Calculations on a surface Hf atom (bonded to 6 O and H; 2.0 Å below the adsorbate-free surface's top heavy atom) beside the adsorbed product of the step O-H* + SiH3(NiPr2) → O-SiH3* + HNiPr2 on hydroxylated monoclinic HfO2(-111), with 2.3 terminal OH, 2.3 bridging OH and 2.3 H2O per nm² (coverage 0.76 per nm²) with PBEsol ΔSCF on r²SCAN+rVV10 geometries (remark: its lab check passed, but had no case like this; its calibration, in a metal, may not carry over; the product may have lower forms; less sure for a transition metal in a compound) yield a Hf 4f7/2 BE (vs. E_vac of the adsorbate-free surface, one-point calibration to experiment) of 20.73 eV.